Calculated properties

## bare Ta(110) surface, ordered monolayer of the carboxylic acid C3H6O2 (R-COOH → RCOO* + ½ H2, R = ethyl), 3.72 × 10¹⁴ molecules/cm², 2 per cell
BEEF-vdW on rev-vdW-DF2 geometries results
remark: this kind of calculation missed its lab check; such changes were mostly too negative; a carboxylate has bent over, and binds through its carbon too
change in work function on coating: -1.27 eV

## surface reaction SiH3N(CH3)2(ads) → SiH2N(CH3)2(ads) + H(ads) on Ni/Si-terminated NiSi(111) initially covered with PF3 at 2.6 per nm², lateral cell area: 1.16 nm²
RPBE//rev-vdW-DF2 results
remark: the saddle has no imaginary mode on a rigid slab; the layer rearranges into a higher form than its reference, and a lower one may exist; it binds differently on the clean surface; the clean surface's value is doubtful
energy of the transition state less that on the clean surface, both relative to the gas: 0.98 eV